rhombohedral VCl3 in R-3
functional: rev-vdW-DF2
remark: has imaginary modes; open d shells are described poorly without a U
nearest-neighbor Cl-Cl distance: 3.269 Å
minimum Cl-V distance: 2.372 Å